Compound	Space group	System	Functional	Result
Nb1 O6 Ru1 Sr2	I4/m, no. 87	-	r2SCAN	polarization contrast in reflectance at 633 nm 2 points; average interband ε2 from 800 to 2500 nm 0.1; spectrally averaged (700–1350 nm) volume-normalised absorption of a small nanosphere in water 0.84 μm² per μm³; spectrally averaged (400–700 nm) volume-normalised absorption of a small nanosphere in water 11.1 μm² per μm³
Cs6Hg4Cd	P63mc	-	r2SCAN+rVV10	polarization contrast in reflectance at 633 nm 1 points
tetragonal WSi2	I4/mmm	-	r2SCAN	polarization contrast in reflectance at 633 nm 9 points; color coordinate difference a* − b* 6.4
Al5 O8 Zn1	F-43m, no. 216	-	r2SCAN	polarization contrast in reflectance at 633 nm 0 points; color coordinate difference a* − b* 38.4
MgHf3N4	Pm-3m	wavelength: 633, thickness: 10	PBEsol	polarization contrast in reflectance at 633 nm 0 points; spectrally averaged (400–700 nm) volume-normalised absorption of a small nanosphere in water 34.9 μm² per μm³; spectrally averaged (700–1350 nm) volume-normalised absorption of a small nanosphere in water 10.6 μm² per μm³; average interband ε2 from 800 to 2500 nm 0.5
In1 N1 Y3	Pm-3m, no. 221	-	r2SCAN	polarization contrast in reflectance at 633 nm 0 points
O2 Ru1	P42/mnm, no. 136	-	r2SCAN	polarization contrast in reflectance at 633 nm 3 points
La3SbSe2	Immm	wavelength: 633, thickness: 10	PBEsol	polarization contrast in reflectance at 633 nm 2 points; spectrally averaged (400–700 nm) volume-normalised absorption of a small nanosphere in water 13.5 μm² per μm³; spectrally averaged (700–1350 nm) volume-normalised absorption of a small nanosphere in water 16.9 μm² per μm³; average interband ε2 from 800 to 2500 nm 2.7
Nb1 O6 Ti2	P42/mnm, no. 136	-	r2SCAN	polarization contrast in reflectance at 633 nm 4 points; average interband ε2 from 800 to 2500 nm 2.7; spectrally averaged (700–1350 nm) volume-normalised absorption of a small nanosphere in water 16.8 μm² per μm³; spectrally averaged (400–700 nm) volume-normalised absorption of a small nanosphere in water 0.9 μm² per μm³
Mg1 N5 Zr4	I4/m, no. 87	-	r2SCAN	polarization contrast in reflectance at 633 nm 18 points
B1 YS	-	-	r2SCAN	polarization contrast in reflectance at 633 nm 0 points; color coordinate difference a* − b* -34
Bi1 O2 Y2	I4/mmm, no. 139	-	r2SCAN	polarization contrast in reflectance at 633 nm 64 points; average interband ε2 from 800 to 2500 nm 1.4; spectrally averaged (700–1350 nm) volume-normalised absorption of a small nanosphere in water 2.94 μm² per μm³; spectrally averaged (400–700 nm) volume-normalised absorption of a small nanosphere in water 27.2 μm² per μm³
N3 Sc2 Zr1	Immm, no. 71	-	r2SCAN+rVV10	polarization contrast in reflectance at 633 nm 23 points
SrCaAg	P21/c	-	r2SCAN	polarization contrast in reflectance at 633 nm 6 points; average interband ε2 from 800 to 2500 nm 31.5; spectrally averaged (700–1350 nm) volume-normalised absorption of a small nanosphere in water 5.1 μm² per μm³; spectrally averaged (400–700 nm) volume-normalised absorption of a small nanosphere in water 64.7 μm² per μm³
Cs12K3Au4	Im-3m	-	r2SCAN	polarization contrast in reflectance at 633 nm 0 points; color coordinate difference a* − b* -6.4
Nd2BiO2	I4/mmm	wavelength: 633, thickness: 10	PBEsol	polarization contrast in reflectance at 633 nm 6 points; spectrally averaged (400–700 nm) volume-normalised absorption of a small nanosphere in water 7.8 μm² per μm³; spectrally averaged (700–1350 nm) volume-normalised absorption of a small nanosphere in water 22.7 μm² per μm³; average interband ε2 from 800 to 2500 nm 2.0